Calculated properties

DFT (r2SCAN) gives ScMnGa$_{4}$ (Pmma, no. 51) a magnetic moment of 0.00 μ_B/atom.
r2SCAN with HSE06 band edges predicts that Fe$_\text{Ge}$ in barium orthogermanate (P2$_{1}$/c, no. 14) (remark: further charges may be stable) has a charge-state transition level (2+/1+) referenced to the VBM of 1.35 eV.
r2SCAN with HSE06 band edges gives C on O's site in ilmenite-type LiNbO3 (R-3) (in the growth that favours it most) a defect formation energy of the +3 charge state for E$_{F}$ at the valence band edge of -5.78 eV, a defect formation energy of the 0 charge state for E$_{F}$ at the valence band edge of 4.98 eV, a defect formation energy of the -1 charge state for E$_{F}$ at the valence band edge of 8.52 eV and a defect formation energy of the -2 charge state for E$_{F}$ at the valence band edge of 11.89 eV.
DFT (r2SCAN) gives Ba$_{2}$CaPd$_{3}$O$_{6}$ (Fmmm, no. 69) (at 300 K) a 50% quantile of the κ$_{L}$-weighted phonon frequency distribution for a 100 nm grain size of 155 cm-1 and a 90% quantile of the κ$_{L}$-weighted phonon frequency distribution for a 100 nm grain size of 265 cm-1.
r2SCAN + spin-orbit coupling predicts that Mn$_{3}$Ir (P4/mmm, no. 123) has a m$_{orb}$(Ir) for M ∥ c of 0.039 μ_B and an iridium orbital moment m$_{orb}$ for S ∥ a of 0.047 μ_B.
hybrid DFT (HSE06) predicts that CaCoO(AsO$_{4}$) (P2$_{1}$2$_{1}$2$_{1}$, no. 19) has a computed smallest direct gap of 3.13 eV.
DFT (r2SCAN) predicts that Ba4Ir (I41/amd) has an Ir quadrupolar coupling magnitude of 411 MHz and a frequency of the uppermost Ir NQR line of 205 MHz.
r2SCAN with HSE06's shift gives Sb$_{29}$Se$_{71}$ glass a computed optical band gap (Tauc) of 1.429 eV and a refractive index at 1550 nm of 3.032.
DFT (r2SCAN) predicts that K$_{2}$SmMoO$_{4}$(PO$_{4}$) (Ibca, no. 73) (at 300 K) has a 50% quantile of the κ$_{L}$-weighted phonon frequency distribution for a 100 nm grain size of 125 cm-1.
r2SCAN+U gives Cs$_{2}$CoPu$_{3}$O$_{12}$ (P$\bar{1}$, no. 2) a magnetic moment of 0.50 μ_B/atom.
r2SCAN + spin-orbit coupling gives electrons in Ge2TeS (P21/m) (remark: The undoped crystal's own electrons and holes change the coefficient by 10 μV/K or more up to 10¹⁸ per cm³ at 600 K and up to 10¹⁹ at 900 K, and the second set's often at heavier doping and lower temperature too. Those values, of which some even have their sign reversed, hang on the gap, and on giving electrons and holes the same relaxation time. r2SCAN usually makes a gap too narrow. HSE06 gives these bands a gap of 0.83 eV) a peak τ-scaled power factor σS²/τ at 300 K of 30 ×10¹⁰ W/(m K² s).
hybrid DFT (HSE06) gives Cs$_{2}$LiCdF$_{6}$ (Fm$\bar{3}$m, no. 225) a magnitude of the largest Cd magnetic moment within atomic spheres of 0.18 μ_B and a magnitude of the largest F magnetic moment within atomic spheres of 0.15 μ_B.
r2SCAN + spin-orbit coupling gives VCrRhIr (Pmmm, no. 47) a MAE density of 0.79 MJ/m³ and a MCA energy of 0.27 meV per magnetic atom.
r2SCAN+rVV10 with HSE06 band edges gives F$_\text{S}$ in 1T-hafnium disulfide (P$\bar{3}$m1, no. 164) (in the growth that favours it most) (remark: further charges may be stable) a defect formation energy of the +1 charge state for E$_{F}$ at the valence band edge of -0.64 eV.
r2SCAN with HSE06 band edges gives Nb$_\text{W}$ in WSb$_{2}$O$_{6}$ (P$\bar{1}$, no. 2) (site 2i at 0.27 0.77 -0.0, in the growth that favours it most) (remark: further charges may be stable) a formation energy with the Fermi level at midgap of 0.75 eV.
DFT (r2SCAN) predicts that MgPd3Au2 (Cmmm) has an Au quadrupolar coupling magnitude of 87.6 MHz and a frequency of the uppermost Au NQR line of 44.7 MHz.
GW (G0W0 from r2SCAN) predicts that Ag$_{3}$SbS$_{4}$ (I$\bar{4}$2m, no. 121) has a computed band gap E$_{g}$ of 1.26 eV.
r2SCAN+rVV10 shifted to the HSE06 gap gives rubidium dichloroiodide (R$\bar{3}$m, no. 166) an Abbe value of 18.
r2SCAN+rVV10 gives the 1T-TaSe$_{2}$/SnS monolayer junction a vacuum level shift on adding the 2D layer of -0.392 eV.
DFT (r2SCAN) gives ScIrIn$_{2}$ (Cmcm, no. 63) an electric field gradient V$_{zz}$ at Ir of -13.3 ×10²¹ V/m² and an asymmetry parameter η of the Ir EFG tensor of 0.82.
r2SCAN + spin-orbit coupling predicts that Sc$_{3}$Fe (Immm, no. 71) has a MAE density of 0.19 MJ/m³ and a MCA energy of 0.099 meV per magnetic atom.
DFT (r2SCAN) predicts that Cs$_{2}$Cd$_{3}$ScF$_{12}$ (R$\bar{3}$m, no. 166) has a T$_{Curie}$ of 29 K and a bandwidth of the spin-wave dispersion of 1340 meV.
DFT (r2SCAN) gives Ni14IrPt (Amm2) an electric field gradient V$_{zz}$ at Ir of -4.75 ×10²¹ V/m², an asymmetry parameter η of the Ir EFG tensor of 0.80, an Ir quadrupolar coupling magnitude of 93.7 MHz, a frequency of the uppermost Ir NQR line of 51.6 MHz, an electric field gradient V$_{zz}$ at Pt of -6.80 ×10²¹ V/m² and an asymmetry parameter η of the Pt EFG tensor of 0.41.
r2SCAN+rVV10 gives Rb$_{2}$IrBrCl$_{5}$ (I4mm, no. 107) an electric field gradient V$_{zz}$ at Ir of 6.13 ×10²¹ V/m² and an asymmetry parameter η of the Ir EFG tensor of 0.00.